First-principles data

We ran r2SCAN+rVV10 on BiPS4 (P21/c) and found that its hole mass (at 12° from [10−1]) is 3.3 m_e, its hole mass (at 16° from [101]) is 3.5 m_e and its hole mass (along b) is 3.9 m_e.

We ran r2SCAN+U on Ti2Mn2BiSr3O12 (C2/m) and found that its energy above hull is 45 meV/atom, its density is 6.18 g/cm³ and its formation energy with spin-orbit coupling is -2.726 eV/atom.

When V2RhIr5 (Amm2) is calculated with DFT (r2SCAN), the formation energy is -0.54 eV/atom.

When Pt2IrRhLa6 (R3) is calculated with DFT (r2SCAN) (remark: metallic, and in good metals electrons carry most of the heat), the bulk over shear modulus is 2.30, the longitudinal sound speed is 2.75 km/s, the transverse sound speed is 1.44 km/s, the mean sound speed is 1.62 km/s, the Debye temperature is 153 K and the minimum lattice thermal conductivity is 0.32 W/(m K).

When Ag4OF2 (C2/m) is calculated with hybrid DFT (HSE06), the calculated band gap is 0.00 eV.

When V3CaO6 (P42/nmc) is calculated with hybrid DFT (HSE06), the calculated band gap is 0.00 eV.

When CrLa2N4 (Pnma) is calculated with r2SCAN shifted to the HSE06 gap, the refractive index at 589 nm (along a) is 3.24, the refractive index at 589 nm (along b) is 3.06 and the refractive index at 589 nm (along c) is 3.01.

When (NH3)2·H2O (P21/c) is calculated with r2SCAN+rVV10, the formation energy is -0.56 eV/atom.

We ran DFT (r2SCAN) on Sc3CuGa3Ge2 (P-62m) and found that its quadrupole coupling size (Cu) is 12.2 MHz, its highest NQR line (Cu) is 6.10 MHz, its field gradient Vzz (Ga) is -4.30 ×10²¹ V/m², its field gradient's asymmetry (Ga) is 0.41, its quadrupole coupling size (Ga) is 17.8 MHz and its highest NQR line (Ga) is 9.13 MHz.

When GaAg2Ca3 (P4/mmm) is calculated with DFT (r2SCAN), the bulk modulus is 41 GPa.

Measurements on La (A3 (hexagonal), P63/mmc) find a Poisson's ratio of 0.288. Measurements on La (hexagonal, P63/mmc) find a bulk modulus of 28 GPa. Measurements on La (α, P63/mmc) find a density of 6.17 g/cm³ (300 K). Measurements on La (α, dhcp, P63/mmc) find a Young's modulus of 36.6 GPa. Measurements on La (α, hexagonal, P63/mmc) find a shear modulus of 15 GPa. We ran DFT (r2SCAN) on hcp La and found that its shear modulus is 6.9 GPa, its Young's modulus is 19.0 GPa, its Poisson ratio is 0.37, its density is 6.08 g/cm³, its hydrostatic bulk modulus is 23.5 GPa and its universal anisotropy index is 1.0.

When InKRb2Br4 (P2/m) is calculated with hybrid DFT (HSE06), the calculated least direct gap is 3.93 eV and the calculated band gap with spin-orbit coupling is 3.80 eV.

When Rb3NpPu3S8 (R-3m) is calculated with r2SCAN+rVV10, the volume is 29.9 Å³/atom.

We ran hybrid DFT (HSE06) on InPrO3 (Pnma) (remark: 4f levels left out) and found that its calculated band gap is 4.21 eV.

When Ti2PuO6 (C2/m) is calculated with r2SCAN+U, the electrons per atom (filled shells, Pu 6d) is 1.3, the band centre from the valence band top (filled shells, Pu 6d) is -3.93 eV, the electrons per atom (filled shells, Pu 5f) is 4.7, the band centre from the valence band top (filled shells, Pu 5f) is -1.53 eV, the electrons per atom (filled shells, Ti 3d) is 1.9 and the band centre from the valence band top (filled shells, Ti 3d) is -3.95 eV.

When Nd2W2O13Te2 (P-1) is calculated with DFT (r2SCAN), the mean Bader basin volume (Nd) is 16.1 Å³, the mean Bader basin volume (W) is 9.3 Å³, the mean Bader basin volume (Te) is 17.5 Å³ and the mean Bader basin volume (O) is 13.8 Å³.